DFT results

formula, space group, system, theory, remark, result
Os₂SrO₆ (101̄1), P3̄1m, film thickness 13.6 Å, HISS+SOC, doubtful: it includes the strain energy of another functional's geometry, surface energy per unit area 0.37 J m⁻²
Pt₄Co, R3̄m, -, DFT-PBEsol, -, S-wave velocity of the polycrystalline material 2.143 km s⁻¹; elastic-constant Debye temperature TD 295.6 K
Au₃AgCa₂Si₂S₈, P2, -, DFT-PBEsol, -, theoretical energy gap 0.73 eV
InCuAg₃ (100), Pnma, film thickness 3.5 Å, DFT-HSE06, -, theoretical energy gap 0.00 eV
ordered Hf₀.₅Ti₀.₅N, P6₃/mmc, "neutral hafnium on the titanium site, pure-element reservoirs, 32-atom supercell", WC, doubtful: it includes the strain energy of another functional's geometry, defect formation energy -0.15 eV
Sn₄AgNi₂ (0001), R3̄m, film thickness 8.8 Å, DFT-PBEsol, -, density of electronic states g(E) within roughly 0.2 eV on either side of the Fermi level 0.663 states/eV per atom
Si₄CGe₃, Cm, -, vdW-DF3-opt1, -, density of electronic states g(E) within roughly 0.4 eV on either side of the Fermi level 0.103 states/eV per atom
MoVTa, -, "(100) thin film, with a thickness of about 8 Å, orientation given in the ordered crystal's own axes", DFT-PBEsol, -, unit-cell parameter a 3.123 angstrom; b lattice parameter 9.403 angstrom; nearest-neighbor distance averaged over all atoms 2.570 angstrom; thickness excluding van der Waals radii 6.080 angstrom
Al₃Co₂Nb (110), P4/mmm, film thickness 8.0 Å, MS-PBEl, -, density of electronic states g(E) within roughly 0.2 eV on either side of the Fermi level 0.796 states/eV per atom
IrN2, P21/c, "(010) surface, 9.8 Å film", DFT-PBEsol, -, work function 4.94 eV
AlB2-type YB₂, P6/mmm, -, MS1, -, density of electronic states g(E) within roughly 0.4 eV on either side of the Fermi level 0.307 states/eV per atom
Al₄CuRh₃, Pmmm, "substitutional lithium on the copper site, site fraction 1/4", r2SCAN+rVV10, -, density of electronic states g(E) within roughly 0.4 eV on either side of the Fermi level 0.334 states/eV per atom